We ran DFT (r2SCAN) on Hf4Si2CN in P-3m1 and found that its elastic constant C33 is 325.3 GPa, its elastic constant C44 is 144.1 GPa, its Poisson's ratio (Hill average) is 0.243, its longitudinal speed of sound in a polycrystal is 5.474 km/s, its transverse speed of sound in a polycrystal is 3.190 km/s and its elastic Debye temperature is 426.2 K.